Calculations on the (111) surface of IrPt6CuSi4 (P-43m) with RPBE yield an adsorption energy of C by RPBE of 3.14 eV, an adsorption energy of O by RPBE of 0.29 eV and an adsorption energy of C less that of O by RPBE of 2.85 eV.
With r2SCAN meta-GGA, we obtain for the (01-11) surface of Cu2Al3 (P-3m1) a surface energy of 1.17 J/m2.
Calculations on Pd<sub>9</sub>Rb<sub>3</sub>Ge<sub>4</sub>Si<sub>2</sub> (Imma, No. 74) with r2SCAN meta-GGA yield a bulk modulus of 92 GPa.
With r2SCAN meta-GGA, we obtain for the (131) surface of ZrTh<sub>3</sub>Li<sub>8</sub>Te<sub>12</sub> (P2, No. 3) a surface energy of 0.34 J/m2.
Calculations on Y5Te4Se4 (P2/m) with r2SCAN+rVV10 yield a magnetic moment of 0.00 μB/atom.
With r2SCAN meta-GGA, we obtain for L12-ordered IrMn<sub>3</sub> a magnetic moment of 0.93 μB/atom.
With r2SCAN+U ΔSCF, scaled to measurement, we obtain for Rb2LiGdH6 (Fm-3m) an estimated energy of Ce³⁺'s lowest 4f-5d absorption of 2.16 eV.
Calculations on InKGe<sub>4</sub>Se<sub>8</sub>S<sub>2</sub> (I-4, No. 82) with r2SCAN+rVV10 yield a volume of 34.9 Å³/atom.